DFT results

Formula	Symmetry	Method	Site-averaged ACBN0 Hubbard correction U for the p manifold of the anion with the highest electronegativity [eV]
monoclinic palladium selenite	C2/m	PBEsol with ACBN0's U's	5.6